At the r2SCAN+rVV10 level, Tl₂ThTe₃ (thallium thorium telluride) (C2/m) shows a bulk modulus of 31 GPa.

According to DFT (r2SCAN), Cs₂TlF₆ (cesium thallium fluoride) (Fm3̄m) has a density of 5.03 g/cm³, an energy above competing phases of 72 meV/atom, a cohesive energy of 3.17 eV/atom and a states at Fermi level of 0.83 per eV per atom.

At the hybrid DFT (HSE06) level, spinel CdAl₂O₄ shows a computed least direct gap of 4.48 eV and a computed band gap with spin-orbit coupling of 4.47 eV.

At the DFT (r2SCAN) level, the (110) surface of K₃AuGe₄ (potassium gold germanide) (Pmmn) shows a surface energy of 0.3 J/m².

At the hybrid DFT (HSE06) level, Ca2BiMnO6 (P-1) shows a formation energy of -2.0 eV per atom.

At the PBEsol+DMFT at 600 K level, pyrochlore Dy₂V₂O₇ (remark: 4f levels left out) shows a magnetic ions' share of the states at the poorer edge of the gap by DMFT, taken as 0 if there is no gap or a wide band sets it of 84 %.

According to DFT (r2SCAN), the intermetallic Ca₂In(010) surface (Pnma) has a surface energy of 0.7 J/m².

According to DFT (r2SCAN), Ag₂SiF₆ (C2/m) has a magnetic moment of 0.0 μB per atom.